Simulation summary

According to MACE-MPA-0 (machine-learned potential), a (110)-oriented surface of TaSe₄ (P4/mcc) (8.3-Å-thick slab) has a surface energy of 0.03 J/m2.